Computed values

At the r2SCAN level, InTaO4 in C2/m shows a root-mean-square displacement of In along one axis at 0 K of 0.033 Å, a root-mean-square displacement of Ta along one axis at 0 K of 0.027 Å and a root-mean-square displacement of O along one axis at 0 K of 0.058 Å.

At the r2SCAN level, hexagonal InGaO3 shows a root-mean-square displacement of In along one axis at 0 K of 0.033 Å, a root-mean-square displacement of Ga along one axis at 0 K of 0.035 Å and a root-mean-square displacement of O along one axis at 0 K of 0.052 Å.

At the r2SCAN level, BaIn2O4 in P21/m shows a root-mean-square displacement of Ba along one axis at 0 K of 0.037 Å, a root-mean-square displacement of In along one axis at 0 K of 0.033 Å and a root-mean-square displacement of O along one axis at 0 K of 0.057 Å.

At the r2SCAN level, K2PdH4 in I4/mmm shows a root-mean-square displacement of K along one axis at 0 K of 0.068 Å, a root-mean-square displacement of Pd along one axis at 0 K of 0.048 Å and a root-mean-square displacement of H along one axis at 0 K of 0.154 Å.